Q: What does DFT-LDA give for tetragonal lithium gallate in I-42d, no. 122?
A: The heat of formation is -2.21 eV atom⁻¹.

Q: What does PET-OMat-S (machine-learned potential) give for tetragonal LaAuAl3 in I4mm, no. 107?
A: The heat of formation is -0.67 eV atom⁻¹.

Task: estimate the r2SCAN+rVV10 result for tetragonal YCoAl5 in P4/mmm, no. 123 (remark: doubtful: it includes the strain energy of another functional's geometry).
Answer: heat of formation -0.46 eV atom⁻¹

Q: What does DFT (r2SCAN) give for orthorhombic Ba2Cd3AuGe4 in C222, no. 21?
A: The heat of formation is -0.46 eV atom⁻¹.

Task: estimate the DFT (r2SCAN) result for tetragonal ordered TiRhAs0.5P0.5 in P-4m2, no. 115.
Answer: heat of formation -1.06 eV atom⁻¹

Q: What does DFT (PBEsol) give for tetragonal ordered BeCd0.5Hg0.5S2 in I-4, no. 82?
A: The heat of formation is -0.74 eV atom⁻¹.

Q: What does DFT (PBEsol) give for tetragonal Pd2CuAl3 in P4/mmm, no. 123?
A: The heat of formation is -0.68 eV atom⁻¹.

Q: What does DFT (r2SCAN) give for IrAlO4 in I41md?
A: The heat of formation is -1.88 eV atom⁻¹.